DFT results

We ran GGA-PBEsol on the (100) surface plane of tetragonal EuCuGa₃ [I4mm] (6.3 Å film) (remark: not the ground state) and found that its WF is 3.91 eV. When the (001) surface of Ni2B [Pnma] (6.2 Å film) is calculated with HSE06, the WF is 4.84 eV. We ran vdW-DF-cx on the (001) surface plane of monoclinic IrBiO₄ [P2₁/c] (11.0 Å film) and found that its WF is 5.16 eV. When the (100) surface of Zr6PdIn [I4/mmm] (4.4 Å film) is calculated with HSE06, the WF is 3.95 eV.